compound & symmetry & functional & result \\
\hline
Co4Fe & R-3m & DFT-PBEsol & density 9.156 g/cm³; mean distance to the nearest neighbour 2.444 Å; lattice constant a 2.462 Å; lattice constant c 30.22 Å; mean distance from the Fe site to its 12 nearest neighbours 2.478 Å \\
Ga1 Mn2 Nb1 & Fm$\bar{3}$m & r2SCAN+rVV10 & density of states within about 0.2 eV of the Fermi level 0.605 states/eV per atom; mean Fermi velocity 4.025 10⁵ m/s; spin polarisation near the Fermi level 1.87 %; largest spin moment on one atom 3.424 μB \\
Te3Se4 & C2/m & rev-vdW-DF2 & density of states within about 0.2 eV of the Fermi level 0.145 states/eV per atom \\
Al3Ga4N4As3 & Imm2 & revTPSS & density of states within about 0.4 eV of the Fermi level 0.102 states/eV per atom \\